Task: estimate the r2SCAN+rVV10 result for V_Au[0] (next to 1 Au, 1 In and 6 Sn) in Sn₃In₃Au₃Pd in No. 156 (30-atom cell, from the pure elements).
Answer: formation energy 1.06 eV

Task: estimate the optPBE-vdW result for V_C[0] (next to 3 Mo and 3 W) in MoW₃C₄ in No. 187 (32-atom cell, from the pure elements).
Answer: formation energy 2.56 eV

Q: What does r2SCAN give for V_Cd[0] in ZnHgCd₂S₄ in No. 25 (32-atom cell, from the pure elements)?
A: The formation energy is 4.22 eV.

Q: What does r2SCAN give for V_In[0] (next to 4 P) in Ga₃In₃P₄As₂ in No. 25 (24-atom cell, from the pure elements)?
A: The formation energy is 4.57 eV.

Q: What does PET-OMAD-S (machine-learned potential) give for V_Cu[0] (6-fold site) in Sn₂Cu₄Sc₃ in No. 157 (27-atom cell, from the pure elements)?
A: The formation energy is 1.38 eV.

Task: estimate the PBEsol result for Ge_Fe[0] (next to 1 Co, 9 Fe and 4 Ge) in CoFe₄Ge₂ in No. 166 (28-atom cell, from the pure elements).
Answer: formation energy 0.83 eV

Q: What does optB88-vdW give for a neutral La-on-Pt antisite (site 1 of 3) in La2Pt4GeSi3 in P-4m2 (30-atom cell, from the pure elements) (remark: doubtful: it includes the strain energy of another functional's geometry)?
A: The formation energy is 2.94 eV.

Task: estimate the LDA result for V_Sc[0] in Sc₂LaNO₂ in No. 164 (24-atom cell, from the pure elements) (remark: doubtful: it includes the strain energy of another functional's geometry).
Answer: formation energy 5.03 eV